According to r2SCAN+rVV10, Bi2ZnZrO6 [P21/c] has an atomic volume of 14 Å3/atom. At the r2SCAN+rVV10 level, TaCoAs2 [Pnma, No. 62] shows a ρ_calc of 10.54 g/cm^3, a cohesive energy Ec of 4.96 eV per atom and a D(EF) of 0.498 per eV per atom. According to PET-MAD, Al2WO6 [P-31m, No. 162] (temperature: 1600) has a thermal expansion anisotropy (α_max − α_min along the cell axes) from 300 K to 1600 K in MD with a universal potential of 2.3 10⁻⁶/K. According to r2SCAN+U, BiCu3Fe4O12 [Im-3, No. 204] has a maximum local magnetic moment of 3.92 μ_B, a saturation magnetization of 0.00 T and a FM stabilisation energy against the most favourable competing order of -191 meV per magnetic atom.